We ran r2SCAN+U on Ni2TiO4 [Fd-3m] and found that its shear modulus is 75 GPa and its E is 199 GPa.
When Mg3Al13O2 [P-3m1] is calculated with DFT-r2SCAN, the shear modulus is 48 GPa and the E is 124 GPa.
When Lu2Ir5InB2 [P4/mbm] is calculated with DFT-r2SCAN, the shear modulus is 99 GPa and the E is 258 GPa.
We ran DFT-PBEsol on LiTi4N4 [I4/mmm] and found that its shear modulus is 132 GPa and its E is 319 GPa.
We ran DFT-r2SCAN on AuO2 [P4_2/mnm] and found that its shear modulus is 55 GPa and its E is 151 GPa.
When Sc3Zr4Tc16Zn [P3m1] is calculated with DFT-PBEsol, the shear modulus is 44 GPa and the E is 124 GPa.
When PbSnO3 [R3c] is calculated with r2SCAN+rVV10, the shear modulus is 68 GPa and the E is 177 GPa.
We ran r2SCAN+rVV10 on K2AgAu [Pmma] and found that its shear modulus is 8 GPa and its E is 22 GPa.
When Pt2VO6 [C2/m] is calculated with r2SCAN+U, the shear modulus is 67 GPa and the E is 181 GPa.
We ran r2SCAN+U on NaCuO2 [Amm2] and found that its shear modulus is 27 GPa and its E is 72 GPa.
When Sc3ZrN4 [Pm-3m] is calculated with DFT-r2SCAN, the shear modulus is 177 GPa and the E is 423 GPa.
When BaSrOs2Ir2B4 [P-4m2] is calculated with DFT-r2SCAN, the shear modulus is 55 GPa and the E is 140 GPa.